First-principles data

Crystal	Symmetry	experiment	Theory	Remark	Result
Bi4As2S3	C2/m, no. 12	-	r2SCAN+rVV10	-	crystal density 7.30 g/cm³; energy relative to competing phases 46 meV atom⁻¹; cohesive energy of the solid 3.06 eV/atom
TaY2S5	P-3, no. 147	-	r2SCAN+rVV10	-	volume per atom 23.4 A^3/atom
Y2CaO4	Fd-3m, no. 227	-	r2SCAN	-	ΔHf -3.63 eV/atom
Re2FeMn2F15	Cc, no. 9	-	r2SCAN+U	-	crystal density 5.03 g/cm³; energy relative to competing phases 32 meV atom⁻¹
NbGa2O5	Pca21, no. 29	-	r2SCAN	-	ΔHf -2.33 eV/atom
NbSn3Te5	Cm, no. 8	-	r2SCAN+rVV10	-	total magnetic moment per atom 0.00 μB per atom
CoCeB4	Cmmm, no. 65	-	r2SCAN	-	maximum magnetic moment on an individual atom 1.21 Bohr magnetons; saturation magnetization 0.00 T; absolute value of the spin polarization at EF 0.00 %; ferromagnetic stabilization energy relative to the lowest competing magnetic order -55 meV per magnetic atom
CuLa2SrO5	C2/m, no. 12	-	r2SCAN	-	maximum magnetic moment on an individual atom 0.45 Bohr magnetons; saturation magnetization 0.00 T; ferromagnetic stabilization energy relative to the lowest competing magnetic order -68 meV per magnetic atom
Mg3Be13N11	P63/mmc	-	PBEsol	-	crystal density 2.91 g/cm³; energy relative to competing phases 63 meV atom⁻¹; electronic density of states at the Fermi level N(EF) 0.15 per eV per atom
SnY2Se4	R-3m, no. 166	-	diffusion Monte Carlo on cohesion (with LDA's fixed nodes)	-	DMC cohesive energy 4.85 eV/atom
Ru2Si3	P21/c, no. 14	-	r2SCAN	-	ΔHf -0.61 eV/atom
Ba2V4As3Te	P4/mmm	-	r2SCAN	-	volume per atom 23.2 A^3/atom
Ga2Zn2O5	C2/m, no. 12	-	r2SCAN	-	ΔHf -1.84 eV/atom
NiTl2GeO5	P-1, no. 2	-	r2SCAN+U	-	ΔHf -1.23 eV/atom
CoW2MgP4	P-6m2, no. 187	-	r2SCAN+rVV10	-	volume per atom 14.5 A^3/atom
NiCrSi2	R3, no. 146	-	r2SCAN	the magnetic order is undecided	maximum magnetic moment on an individual atom 2.17 Bohr magnetons; saturation magnetization 0.23 T; absolute value of the spin polarization at EF 48 %; ferromagnetic stabilization energy relative to the lowest competing magnetic order -18 meV per magnetic atom
Ti8K7Te16 (0001)	R-3m, no. 166	-	r2SCAN+rVV10	-	work function Φ 1.13 eV
NiHfAs2	Pbam, no. 55	-	r2SCAN+rVV10	-	volume per atom 16.4 A^3/atom
SnBi2S5	Pbam, no. 55	-	r2SCAN+rVV10	-	ΔHf -0.42 eV/atom
Sr2AlGeRu2O10 (11-1)	P2/c, no. 13	-	r2SCAN	-	γ_surf 1.20 J m⁻²
Mn3TiSc2Si3 (140)	Amm2, no. 38	-	r2SCAN	-	γ_surf 1.76 J m⁻²
CuBa4O4	Cmc21, no. 36	-	r2SCAN	-	volume per atom 20.4 A^3/atom
IrO2	I41/amd, no. 141	IrO2 (P42/mnm): formation enthalpy -242 kJ/mol	r2SCAN	-	ΔHf -0.47 eV/atom
Ti2WO7	P21	-	r2SCAN+rVV10	-	crystal density 5.31 g/cm³; energy relative to competing phases 18 meV atom⁻¹; cohesive energy of the solid 6.76 eV/atom
FeNbC	P4/nmm, no. 129	-	r2SCAN	-	computed electronic band gap 0.00 eV
CuCd3Os4O14	C2	-	r2SCAN+U	-	shear modulus of elasticity 91 GPa; elastic modulus 236 GPa
Cr6CN3 (2-1-13)	R3, no. 146	-	r2SCAN	-	γ_surf 1.76 J m⁻²
InCuCa2	Pmmn, no. 59	-	r2SCAN	-	ΔHf -0.33 eV/atom
AgCuHgSiS4	I-4	-	r2SCAN	-	crystal density 5.30 g/cm³; energy relative to competing phases 7 meV atom⁻¹; cohesive energy of the solid 3.42 eV/atom
NbMnP2O6	P-1, no. 2	-	r2SCAN+U+rVV10	-	volume per atom 12.3 A^3/atom
Ag2Ge2RuS5	Amm2, no. 38	-	r2SCAN+rVV10	-	crystal density 5.32 g/cm³; energy relative to competing phases 58 meV atom⁻¹; cohesive energy of the solid 4.00 eV/atom
ordered Rb0.75K0.25BF4	P21/m, no. 11	-	r2SCAN	-	shear modulus of elasticity 7 GPa; elastic modulus 18 GPa